Simulation summary

Crystal & Space group & Case & Functional & Result \\
\hline
Sc4PtTe & Pnma, orthorhombic & - & DFT-r2SCAN & energy of the cheapest swap of two unlike atoms 1.72 eV \\
V2O2(OH)3 & Cm, monoclinic & - & r2SCAN+U+rVV10 & net moment 0.00 μB/atom \\
TiNF & Pmmn, orthorhombic & - & vdW-DF-cx & density 3.78 g/cm³; energy above competing phases 84 meV/atom \\
ScNiB2 & Pnma & (101) surface, no spin & DFT-r2SCAN & surface energy 1.98 J/m2 \\
Ta2V3Os & P6_3/mmc, hexagonal & - & DFT-r2SCAN & shear modulus 97 GPa; Young's modulus 258 GPa \\
MgHfO3 & R3c, rhombohedral & - & DFT-r2SCAN & energy of the cheapest swap of two unlike atoms 0.96 eV \\
Rb12O5F2 & C2/m, monoclinic & - & DFT-HSE06 & theoretical band gap 2.04 eV \\
MnPd3Cu4 & Immm, orthorhombic & (114) slab & DFT-r2SCAN & surface energy 1.51 J/m2 \\
NiCu2Zn & P4/mmm, tetragonal & - & DFT-r2SCAN & density 9.06 g/cm³; energy above competing phases 6 meV/atom; cohesive energy 3.60 eV/atom; states at Fermi level 0.25 per eV per atom \\
PbZnIn2O6 & R3, rhombohedral & - & DFT-r2SCAN & net moment 0.00 μB/atom \\
SmMgAu & P-62m & - & DFT-r2SCAN & density 8.77 g/cm³; energy above competing phases -39 meV/atom; states at Fermi level 0.73 per eV per atom \\
Sr3GaP3 & Cmce, orthorhombic & - & r2SCAN+rVV10 & energy of formation -1.20 eV/atom \\